DFT results

Nb substituting for Rh at the Σ3 (112)[1-10] symmetric tilt grain boundary in CsCl-type RhAl, one solute atom per 0.87 nm² by PBEsol (remark: not checked against measurements) → segregation energy from a substitutional site in bulk RhAl (negative if bound) (most stable site) -1.00 eV